Calculated properties

Sc2PdAu (space group P4/mmm) by r²SCAN -> Fermi-level density of states g(EF) in the presence of SOC 0.62 per eV per atom
Ti2Ni2IrCuAl2 (space group P-4m2) by r²SCAN (remark: metallic, and in good metals electrons carry most of the heat) -> B/G 3.63, longitudinal speed of sound 5.55 km/s, speed of sound (transverse waves) 2.49 km/s, mean sound velocity vm 2.81 km/s, Debye temperature (ΘD) 354 K, κL,min 1.0 W/mK